Compound & Case & Theory & Minimum S-Hf distance between adsorbate S and surface Hf [Å] & Shortest S-H···O hydrogen bond length, from adsorbate H to acceptor O [Å] & Largest-magnitude change in S-H bond length on adsorption (signed) [Å] \\
\hline
BuSH adsorbed on hydroxylated monoclinic HfO2(-111), with 2.3 terminal OH and 2.3 bridging OH per nm² & coverage 0.76 per nm², intact & r2SCAN+rVV10 & 2.85 & 1.87 & 0.024 \\